First-principles data

| Compound | Case | Method | Remark | Result |
|---|---|---|---|---|
| O diffusion along the coincidence interface of Mo(110) with N-terminated wurtzite AlN(000-1) | lattices matched 6:5 by surface cells, in-plane rotation 19.5°, AlN lattice strained to fit by 1.4% and -0.6% | RPBE | the same calculation in r2SCAN missed its lab check; an idealized interface | diffusion barrier of interstitial O along [1̄11] 1.73 eV; diffusion barrier of interstitial O along [11̄2] 1.73 eV |
| O diffusion along the coincidence interface of Cu(111) with O-terminated α-quartz SiO2(0001) | matched at 4:1 surface cells, rotated by 0°, SiO2 strained by 2.8% and 2.8% | r2SCAN meta-GGA | this method missed its lab check; an idealized interface | diffusion barrier of interstitial O along [1̄01] 1.04 eV |